First-principles data

wurtzite aluminium nitride [P6_3mc, No. 186], Ag on the Al site, charge 0, spin 1, about C1 symmetry, nucleus: N with 3 Al at 1.83 to 1.87 Å and 1 Ag at 2.12 Å, 3.49 Å from the atom with the most spin by HSE06 → isotropic ¹⁴N hyperfine coupling a 5.59 MHz, axial ¹⁴N hyperfine coupling b (A∥ = a + 2b) 6.10 MHz, quadrupole coupling eQVzz/h of ¹⁴N 2.47 MHz, field-gradient asymmetry η 0.19, net spin on the atom (in its Voronoi cell) 0.265 electrons, net s spin on the atom (in its PAW sphere) 0.007 electrons